r²SCAN+rVV10 run on L12 Fe3Ga, applied [001]–[110] shear of +1.5% finished: magnetic moment = 1.81 μB per atom
HSE06 run on rhombohedral Hf2Mn3Ir (R-3m, no. 166), (11-20) in-plane biaxial strain of -3% (remark: not the ground state; doubtful) finished: average volume per atom = 16.2 A^3/atom